Computed values

| crystal | space group | system | method | remark | result |
|---|---|---|---|---|---|
| Al2Sc | Fd-3m | free-standing 1.83 nm thick (100) film, 19 atomic layers, both faces Al-terminated, 300 K, current along the more conductive in-plane <110> axis | PBEsol on rescaled r²SCAN geometries | not checked against measurements | ballistic-limit G/W 8.66 G₀/nm; area-specific ballistic conductance G_bal/A 0.369 ×10¹⁵ S/m²; ballistic G/A as a fraction of the bulk value 0.677; ratio of electrical conductivity to that of the bulk for a common constant relaxation time 0.473 |
| cubic triniobium aluminide | Pm-3n | self-supporting film (orientation (111), thickness 0.49 nm), 7-atomic-layer slab, Al termination on both surfaces, 300 K, current ∥ [1-21] | PBEsol on rescaled r²SCAN geometries | not checked against measurements; very sensitive to the Fermi level | ballistic-limit G/W 2.77 G₀/nm; area-specific ballistic conductance G_bal/A 0.444 ×10¹⁵ S/m²; ballistic G/A as a fraction of the bulk value 0.443; ratio of electrical conductivity to that of the bulk for a common constant relaxation time 0.388 |
| tetragonal tungsten disilicide | I4/mmm | self-supporting film (orientation (110), thickness 1.14 nm), slab of 5 atomic layers, ordered F adlayer (5.6 atoms/nm²) on the top surface, 300 K, transport along [1-1-1] | RPBE on rescaled r²SCAN geometries | not checked against measurements; functionals differ widely on its moments | width-normalized ballistic conductance at ΔEF = -0.2 eV 5.65 G₀/nm; width-normalized ballistic conductance at ΔEF = -0.1 eV 6.65 G₀/nm; width-normalized ballistic conductance at ΔEF = +0.1 eV 6.11 G₀/nm; width-normalized ballistic conductance at ΔEF = +0.2 eV 5.25 G₀/nm |
| hexagonal niobium disilicide | P6_222 | self-supporting film (orientation (0001), thickness 2.2 nm), at 300 K, for charge transport in the [11-20] direction in a slab of 10 atomic planes | PBEsol + non-self-consistent spin-orbit coupling on rescaled r²SCAN geometries | not checked against measurements | ballistic-limit G/W 10.3 G₀/nm; area-specific ballistic conductance G_bal/A 0.364 ×10¹⁵ S/m²; ballistic G/A as a fraction of the bulk value 1.01; ratio of electrical conductivity to that of the bulk for a common constant relaxation time 0.690 |